First-principles data

Within r2SCAN, MnCo in P-6m2 is found to have a calculated density of 9.361 g cm⁻³, a ⟨d_NN⟩ of 2.412 Å, an a-axis length of 2.441 Å, a lattice parameter c of 3.915 Å and a mean distance between the cobalt site and the 12 closest atoms of 2.426 Å.
Within r2SCAN, InGa3S4Te2 in Cm is found to have a calculated density of 4.258 g cm⁻³, a ⟨d_NN⟩ of 2.375 Å, an a-axis length of 12.51 Å, a unit-cell edge length b of 7.163 Å, a lattice parameter c of 7.397 Å and a cell angle beta (conventional cell) of 123.7 degrees.